crystal  system  method  remark  result
slab model of the orthorhombic Pca21 Hf₀.₅Zr₀.₅O₂ (010) surface (free-standing, 6 cation layers)  polar axis c, Hf and Zr in alternate planes, with 1 × (O replaced by 2 Cl) on each face per 27 Å² cell  one-shot HSE06 on r²SCAN+rVV10 orbitals and geometries  not checked against measurements; the k-mesh can miss a band edge  ionisation energy (mean of both faces) 8.43 eV; electron affinity (mean of both faces) 3.87 eV; computed band gap (counting any surface states) 4.56 eV
(101) surface of α-cristobalite SiO₂ with a single-silanol density of 4.9 nm⁻²  C atom (in C6H16HfN2; bonded to 3 H and C; one of 2 alike) of the adsorbed product of the step O-Hf(NEtMe)3* + H → O-Hf(NEtMe)2* + HNEtMe (earlier: Hf(NEtMe)4 binds at O-H and loses NEtMe as HNEtMe), coverage 0.61 per nm²  PBEsol ΔSCF on r²SCAN+rVV10 geometries  its lab check passed, but had no case like this; the product may have lower forms  core-level C 1s binding energy (from the vacuum level of the adsorbate-free surface, calibrated to one measured line) 290.12 eV